According to rev-vdW-DF2, N/ScSi(010) (Sc-terminated surface) (axes c < a < b, 1.7 N atoms/nm², most stable site) (remark: run without spin, though it may be magnetic) has a largest displacement of a host atom of 0.16 Å and a strain energy of the host lattice of 0.27 eV. According to rev-vdW-DF2, interstitially dissolved F in the subsurface region of NiSi(010) terminated by Ni and Si (axes b < a < c, 1.7 F atoms/nm², most stable site up to 2.15 Å deep) (remark: metastable, as a structure with a displaced host atom lies lower) has a largest displacement of a host atom of 1.17 Å and a strain energy of the host lattice of 1.72 eV. According to rev-vdW-DF2, subsurface interstitial Si under the Pd(111) surface (1.7 Si atoms/nm², most stable site 2.15 to 4.3 Å deep) (remark: metastable, as a structure with a displaced host atom lies lower) has a largest displacement of a host atom of 0.43 Å and a strain energy of the host lattice of 1.88 eV. At the rev-vdW-DF2 level, subsurface F_i in Al₃Ti(110) (Al termination) (1.4 F atoms/nm², most stable site 2.15 to 5 Å deep) shows a largest displacement of a host atom of 0.39 Å and a strain energy of the host lattice of 1.01 eV. At the rev-vdW-DF2 level, the transition state for H penetration into the Pt(111) surface (the most weakly bound atom of an adsorbed layer of 10.6 H atoms/nm² (5 per cell), with the others left on the surface, between its most stable site on the surface and that up to 2.15 Å deep) shows a largest displacement of a host atom (in the cell, from all its H atoms together) of 0.45 Å and a strain energy of the host lattice (in the cell, from all its H atoms together) of 0.56 eV. At the rev-vdW-DF2 level, the transition state for B penetration into the Rh(100) surface (1.7 B atoms/nm², between its most stable site up to 2.15 Å deep and that 2.15 to 4.3 Å deep) shows a largest displacement of a host atom of 1.17 Å and a strain energy of the host lattice of 2.61 eV. At the rev-vdW-DF2 level, the transition state for diffusion of H into the Mo/Si-terminated tetragonal MoSi2(110) surface (the most weakly bound atom of an adsorbed layer of 9.3 H atoms/nm² (5 per cell), with the others left on the surface, between its most stable site up to 2.15 Å deep and that 2.15 to 4.3 Å deep) shows a largest displacement of a host atom (in the cell, from all its H atoms together) of 0.22 Å and a strain energy of the host lattice (in the cell, from all its H atoms together) of 0.56 eV. At the rev-vdW-DF2 level, subsurface interstitial H under the ferromagnetic Co(0001) surface (the most weakly bound atom of an adsorbed layer of 10.5 H atoms/nm² (5 per cell), with the others left on the surface, most stable site 2.15 to 4.3 Å deep) shows a largest displacement of a host atom (in the cell, from all its H atoms together) of 0.05 Å and a strain energy of the host lattice (in the cell, from all its H atoms together) of 0.08 eV. At the rev-vdW-DF2 level, subsurface interstitial S under the Si-terminated Mo3Si(110) surface (1.5 S atoms/nm², most stable site up to 2.15 Å deep) (remark: a host atom moved far off its site; metastable, as a structure with a displaced host atom lies lower) shows a largest displacement of a host atom of 1.46 Å and a strain energy of the host lattice of 3.93 eV. At the rev-vdW-DF2 level, the TiN(100) surface with one Ti atom 0.2 Å below it replaced by Mn shows a largest displacement of a host atom of 0.06 Å. According to rev-vdW-DF2, interstitially dissolved H in the subsurface region of Ti₅Si₃(0001) terminated by Si and Ti (the most weakly bound atom of an adsorbed layer of 10.4 H atoms/nm² (5 per cell), with the others left on the surface, most stable site 2.15 to 4.3 Å deep) has a largest displacement of a host atom (in the cell, from all its H atoms together) of 0.23 Å and a strain energy of the host lattice (in the cell, from all its H atoms together) of 0.31 eV. According to rev-vdW-DF2, the transition state for Cl diffusion into Si-terminated TaSi₂(101̄2) (1.0 Cl atoms/nm², between its most stable site up to 2.15 Å deep and that 2.15 to 4.3 Å deep) (remark: the saddle leads to a state with a displaced host atom) has a largest displacement of a host atom of 0.81 Å and a strain energy of the host lattice of 4.44 eV.